Simulation summary

| Compound | Symmetry | System | Theory | Remark | Result |
|---|---|---|---|---|---|
| bilayer of GaSe-type Ga2SSe (Se-Ga-Ga-S from the bottom) on GaS in AbbA AbbA stacking | - | sites lettered from the bottom, anions in capitals, strained to a common lattice | r2SCAN+rVV10 | not checked against measurements | stacking energy relative to AbbA BccB 60.13 meV per unit cell; vdW gap d_vdW (atomic plane to atomic plane) 3.885 angstrom; potential step (top vacuum minus bottom vacuum) -231.4 mV |
| the aqueous oxidation of the Si-Si bond of SiH3-SiH3 (a cluster model of silicon) by HO2⁻ | - | 4 further explicit waters, etchant at 1 mol/L, multistep oxidation | LC-ωPBE-D3(BJ)/SMD//B3LYP-D4 | this method missed its lab check | G_rel of the reactant complex (RC) at 25 °C, with the infinitely separated reactants set to zero 19.2 kJ mol⁻¹; activation free energy from the separated reactants to the first transition state (Si–O bond formation) at 25 °C 35.6 kJ mol⁻¹; G(adduct intermediate) − G(separated reactants) at 25 °C 29.0 kJ mol⁻¹; Gibbs free energy of TS2 (Si–O formation, Si–Si and O–O cleavage, H transfer) relative to the separated reactants at 25 °C 87.6 kJ mol⁻¹; Gibbs free energy change from the separated reactants to the product complex at 25 °C -493.2 kJ mol⁻¹ |
| monoclinic zirconium dioxide | - | Al-for-Zr substitution next to a H interstitial, charge -1, spin 1/2, about C1 symmetry, nucleus: Zr with 7 O at 2.07 to 2.32 Å, 3.32 Å from the atom with the most spin | PBEsol on HSE06 geometries | this charge is never the stable one | Voronoi spin population of the atom 0.076 electrons |
| unsupported (0001)-oriented slab of 4 cation layers from the P-3m1 hexagonal polymorph of La2O3 | - | indexed on a 3.9 × 3.9 × 6.1 Å cell, 2×2 cell, with 3 NH3 taken up on each face per 53 Å² cell | r2SCAN+rVV10 | not checked against measurements | mean cation Bader charge QB in cation layer 1 from the surface, averaged over the upper and lower faces 2.08 e; mean cation Bader charge QB in cation layer 2 from the surface, averaged over the upper and lower faces 2.08 e |
| complex of two neighboring N_Se defects, one in each Se plane, in free-standing single-layer 2H-MoSe2 | - | - | HSE06 | not checked against measurements | binding energy of the complex for neutral pair from neutral constituents (energy released on pairing) 0.55 eV |
| amorphous Ga-Zn-O with Ga:Zn = 2:1 | - | O atom (bonded to 3 Ga and 1 Zn; 3.05 Å from the defect) at an O vacancy (charge 0; the missing O was bonded to 2 Ga and 1 Zn; nearest metals Ga at 1.4 Å, Ga at 1.5 Å, Zn at 2.1 Å, Zn at 3.1 Å and Ga at 3.1 Å) | r2SCAN | such values missed their lab check; a learned potential made the glass | electric quadrupole coupling constant C_Q of the O-17 nucleus -3.06 MHz; electric field gradient asymmetry parameter 0.36 |
| rutile stannic oxide | P42/mnm | Os-for-Sn substitution, net spin 1 μB at charge +3 and 0 μB at charge +2 | HISS | such values missed their lab check | vertical emission energy for radiative capture of an electron by the defect in charge state +3 2.80 eV; vertical optical ionization energy, hole to the valence band, initial charge state +3 1.25 eV |
| gaseous SnMe3(OiPr) | - | name: isopropoxotrimethyltin | G0W0@ωB97X-D3(BJ)//ωB97X-D3(BJ) | not checked against measurements | BE of occupied level 8 (levels counted from the highest, degeneracies grouped) 14.3 eV; BE of occupied level 9 (levels counted from the highest, degeneracies grouped) 14.9 eV; BE of occupied level 10 (levels counted from the highest, degeneracies grouped) 15.3 eV; BE of occupied level 11 (levels counted from the highest, degeneracies grouped) 16.4 eV; BE of occupied level 12 (levels counted from the highest, degeneracies grouped) 18.9 eV; BE of occupied level 13 (levels counted from the highest, degeneracies grouped) 22.1 eV |
| zirconium at the coincidence-lattice interface of molybdenum (110) with the (0001) face of β-phase Si3N4 | - | one solute atom per 1.05 nm², matched at 15:2 surface cells, rotated by 19.5°, Si3N4 strained by 3.6% and 1.5% | PBEsol | not checked against measurements; an idealized interface, with no sites tried inside the Si3N4 | solute binding energy at the most stable site relative to a substitutional site in bulk Mo, negative if bound -1.57 eV |
| barrier-top configuration for P diffusion into tetragonal WSi2(112) (Si-terminated) | - | 1.2 P atoms/nm², between its most stable site up to 2.15 Å deep and that 2.15 to 4.3 Å deep | rev-vdW-DF2 | the saddle leads to a state with a displaced host atom | height of the phosphorus atom over the uppermost atoms of the pristine surface -4.03 angstrom; P–Si nearest-neighbour distance 2.10 angstrom; P–W nearest-neighbour distance 2.19 angstrom; atoms-in-molecules (AIM) charge of phosphorus -1.32 e |
| In-Ga-Zn oxide (amorphous, 1:3:6 metal atomic ratio) | - | Zn atom (bonded to 4 O; 2.42 Å from the defect) at interstitial H (charge +1; as a hydroxyl; nearest metals Zn at 2.4 Å, Zn at 2.4 Å, Zn at 2.5 Å, In at 2.8 Å and Ga at 2.8 Å) | HSE06 on r2SCAN geometries | such values missed their lab check; a learned potential made the glass; includes a lasting rearrangement of the glass | zinc-67 quadrupolar coupling C_Q 11.6 MHz |
| Ru(CH3C(CH)CHC(CH2)CH3) adsorbed on Ru(10-15) precovered with 13.3 O per nm² | - | 1.35 nm² cell | rev-vdW-DF2 | this method missed its lab check on clean surfaces; the layer rearranges into a higher form than its reference, and a lower one may exist; the search may have missed a lower arrangement of the layer | energy of formation from Ru(s), CH4(g) and H2(g) 7.07 eV |
| the reaction CH3OH* → CH2OH* + H* on Rh(211) precovered with 2.8 CH2CHCH2 per nm² | - | 1.07 nm² cell | optB88-vdW//rev-vdW-DF2 | the same calculation in rev-vdW-DF2 missed its lab check on clean surfaces' barriers | transition-state energy relative to the adsorbed reactant 0.84 eV; Ea,rev (from separately adsorbed products) 0.77 eV; transition-state destabilization relative to the clean surface, both energies referenced to the gas (positive = less stable) 0.43 eV |
| Si(100)-(2×1), with one OH and one H on each dimer, and every OH on the same side of the row | - | band of the Si-O stretch of O bonded to Mo and Si (mixed with the antisymmetric Mo-O stretch of O bonded to Mo and Si; the lower in wavenumber of 2 such; one mode per cell) at the reacting site after the step O-H* + O-MoO2Cl* → (O)2MoO2* + HCl (earlier: MoO2Cl2 binds at O-H and loses Cl as HCl), 1.2 nm² cell | rev-vdW-DF2 | the product may have lower forms | wave number (harmonic) 729 1/cm |
| α-cristobalite SiO2(101) surface with 4.9 single silanol groups per nm² | - | band of the Si-O stretch of OH bonded to Hf and Si (one mode per cell) at the reacting site before the step O-Hf(NEtMe)(OH)2* + H2O → O-Hf(OH)3* + HNEtMe (earlier: Hf(NEtMe)4 binds at O-H and loses NEtMe as HNEtMe, then H2O replaces the grafted group's NEtMe with OH, releasing HNEtMe (twice)), 1.6 nm² cell | r2SCAN+rVV10 | not checked against measurements | infrared intensity per cell for polarization perpendicular to the surface 77 km/mol |
| ZrB2 | P6/mmm | dissolved Sn, rich limits set by the pure elements or spontaneous vacancies, ignoring other compounds | r2SCAN | not checked against measurements; may not be converged with the cell's size; this route is in doubt | equilibrium activation energy for diffusion by the interstitial mechanism, relative to its most stable site (Zr-rich limit) 10.31 eV; equilibrium activation energy for diffusion by the interstitial mechanism, relative to its most stable site (B-rich limit) 12.12 eV |
| clean GaAs (110) facet | - | reaction N (adatom) + As (top layer) → N (top layer) + As (adatom) (incorporation of an adatom), 1.35 nm² cell | r2SCAN+rVV10 | not checked against measurements; includes a rearrangement of the surface | incorporation energy E_inc, negative for favourable incorporation -0.77 eV |
| interstitial Ir in amorphous MgAl2O4 | - | charge -1, Fermi level at mid-gap, mean over cells' lowest sites | r2SCAN+rVV10 on r2SCAN geometries | not checked against measurements; a learned potential made the glass | incorporation energy with respect to bulk Ir 5.00 eV; solution energy (atomic Ir reference) -2.57 eV |
| aluminum antimonide (AlSb) | - | Ba-for-Al substitution | HSE06 | spin-orbit coupling matters here, and is left out; not checked against measurements | (-/0) CTL above the VBM 0.68 eV; (-/0) CTL below the CBM 1.08 eV |
| In-Ga-Zn oxide (amorphous, 1:4:1 metal atomic ratio) | - | Ga atom (bonded to 4 O; 3.24 Å from the defect) at interstitial H (charge +1; as a hydroxyl; nearest metals Ga at 2.4 Å, Ga at 2.4 Å, Ga at 2.7 Å, In at 3.1 Å and Ga at 3.1 Å) | r2SCAN | not checked against measurements; a learned potential made the glass; without the cell's charged background, about 0.2 eV higher per unit of positive charge; with the core hole its sign may differ | Ga 1s XPS binding energy shift (initial-state approximation) referenced to the mean of all Ga sites in the defect-free film -0.10 eV; initial-state contribution to the Ga 1s binding energy shift, referenced to the same atom with no defect present 0.04 eV |
| GaAl3P4 | P-43m | Mo-for-Ga substitution, an ordered alloy, in the growth that favours it most, with chemical potentials relative to the elements of -0.47 eV for Mo and -0.1 eV for Ga | r2SCAN with HSE06 band edges | not checked against measurements | charge-state +2 formation energy (EF at the VB maximum) 1.80 eV; charge-state +1 formation energy (EF at the VB maximum) 1.64 eV; charge-state 0 formation energy (EF at the VB maximum) 3.11 eV; charge-state -1 formation energy (EF at the VB maximum) 5.21 eV; charge-state -2 formation energy (EF at the VB maximum) 8.15 eV; ΔHf (EF = E_VBM + Eg/2) 2.80 eV |
| amorphous Si2N2O with 1.7 NH2, 3.4 OH and 3.4 NH per nm² | - | etch step (*N)(*O)2Si(NH2) + HCl(g) → (*O)2SiCl(NH2) + *NH (HCl breaking the Si-N back bond), at the Si that starts bonded to O at 1.63, O at 1.64, N at 1.71 and N at 1.72 Å, whose 1.72 Å bond breaks, 1.18 nm² cell | transition-state theory on RPBE//r2SCAN+rVV10 | r2SCAN+rVV10 missed its lab check on barriers; its edge-sharing tetrahedra may be unusually reactive; one patch of a glass that a learned potential made; one site of one small amorphous model; the surface is metastable, as it has a lower form | log10 reaction rate (s⁻¹ per free site, from gas, 1 Torr, 250 °C) -9.7; log10 reaction rate (s⁻¹ per free site, from gas, 1 Torr, 600 °C) -4.8 |
| sapphire (aluminum oxide) | - | Ga-for-Al substitution next to a Ga-for-Al substitution, charge +1, spin 1/2, about C1 symmetry, nucleus: O with 4 Al at 1.89 to 2.08 Å, 2.42 Å from the atom with the most spin | DD-PBE0 on HSE06 geometries | - | ¹⁷O hyperfine coupling (Axx + Ayy + Azz)/3 -33.3 MHz; uniaxial hyperfine constant b of the oxygen-17 nucleus (A∥ = a + 2b) -37.0 MHz; quadrupolar coupling constant χ of oxygen-17 -2.06 MHz; Voronoi spin population of the atom 0.214 electrons |
| Ru diffusion along the Σ11 (113)[1-10] symmetric tilt grain boundary in fcc Ir | - | - | r2SCAN | this method missed its lab check; not relaxed in its magnetic state | E_seg relative to the most stable bulk Ir site (negative = bound) -0.01 eV |
| hydroxylated monoclinic HfO2(-111), with 2.3 terminal OH and 2.3 bridging OH per nm² | - | surface O atom (bonded to 3 Hf, and to Hf of the adsorbate; 1.3 Å below the adsorbate-free surface's top heavy atom) beside the adsorbed product of the step O-Hf(OtBu)3* + H2O → O-Hf(OH)(OtBu)2* + tBuOH (earlier: Hf(OtBu)4 binds at O-H and loses OtBu as tBuOH), coverage 0.76 per nm² | r2SCAN on r2SCAN+rVV10 geometries | the product may have lower forms | ground-state q_Bader(O) -1.35 e; Bader atomic charge q(O) in the core-hole final state, hole charge counted -0.82 e |
| amorphous In-Zn-O with In:Zn = 1:3 | - | Zn atom (bonded to 3 O; to 4 O without the defect; 1.34 Å from the defect) at an O vacancy with one H 3.7 Å away (charge -1; as H on metal; the missing O was bonded to 4 Zn; the metals nearest to the vacant site are Zn at 1.3 Å, Zn at 1.7 Å, Zn at 1.7 Å, Zn at 2.8 Å and In at 3.3 Å) | r2SCAN | not checked against measurements; a learned potential made the glass; it may ionize in a larger cell; metals trap two of the electrons, and in HSE06 such forms are almost never as stable as charge +1; includes a lasting rearrangement of the glass; without the cell's charged background, about 0.2 eV higher per unit of positive charge; with the core hole its sign may differ | Zn 1s XPS binding energy shift (initial-state approximation) referenced to the mean of all Zn sites in the defect-free film 0.65 eV; initial-state contribution to the Zn 1s binding energy shift, referenced to the same atom with no defect present 0.67 eV |
| N on O's site near the interface of Al2O3 on Al0.25Ga0.75N(0001) | - | 0.7 Å into the amorphous Al2O3 from interface 1, the Ga face, (0001), of Al0.25Ga0.75N against Al2O3, at a site bonded to 2 Al + 1 Ga | TASK | one site in one model; the same calculation in HSE06 missed its lab check | energy of the 0/-1 transition level relative to the valence-band edge of Al0.25Ga0.75N 1.87 eV |
| the reaction cyclo[CH(SiI)CHCHCHCH]* → cyclo[CH(Si)CHCHCHCH]* + I* on Si-terminated C49-TiSi2(021) (axes a < c < b) | - | - | harmonic transition-state theory on rev-vdW-DF2 | this method missed its lab check on barriers; the barrier may be too low, as DFT didn't follow the whole path | log10 kf(200 °C) in s⁻¹ 9.0; log10 kf(300 °C) in s⁻¹ 9.6; log10 kf(400 °C) in s⁻¹ 10.0; log10 of the reverse rate coefficient in s⁻¹ per surface site at 300 °C, for unit coverages of the reacting species 3.7 |
| polar orthorhombic (Pca21) Hf0.5Zr0.5O2 with Sr on 3.12% of the cation sites and compensating vacancies on 1.56% of the O sites | - | clamped to the polar phase's (111) plane at -2% biaxial strain, in its own lowest orientation, one quasi-random Zr16Hf15SrO63 cell | HSE06 on r2SCAN+rVV10 geometries | not checked against measurements | highest occupied electronic level measured from that of the polar Pca2_1 film, with energies lined up at the anions 0.00 eV; ΔE_CBM vs polar Pca21 film (anion alignment) 0.00 eV |
| Pb_Mo defect in a free-standing 2H-MoS2 monolayer | - | - | rev-vdW-DF2 | the same atoms are lower as another defect; such values missed their lab check | (0/+) CTL above the VBM 0.08 eV; (0/+) CTL below the CBM 1.65 eV; ε(+1/0) − E_vac -6.08 eV; (-/0) CTL above the VBM 0.94 eV; (-/0) CTL below the CBM 0.79 eV; ε(0/-1) − E_vac -5.22 eV |
| 2H-WS2 (P63/mmc) with Zr on 4.17% of the W sites (7.7×10²⁰ cm⁻³) | - | bulk layered crystal, periodic array of neutral dopants, at the undoped r2SCAN+rVV10 lattice, no spin-orbit coupling | HSE06 on r2SCAN+rVV10 geometries | not checked against measurements | dopant-induced CB edge shift (host-core reference) 0.048 eV; Bloch spectral weight of the CB edge 96 %; Zr character at the bottom of the conduction band 0.5 % |
| Si-O bond breaking by HF2⁻(aq) in SiO2 modeled as a Si(OH)2F-OSi(OH)3 cluster | - | 4 further explicit waters, etchant at 1 mol/L, associative path | ωB97M-V/SMD//B3LYP-D4 | this method missed its lab check; the vibrations don't confirm a saddle | relative Gibbs energy of TS2 (Si-O cleavage and H transfer, 25 °C, separated reactants = 0) 29.9 kJ mol⁻¹ |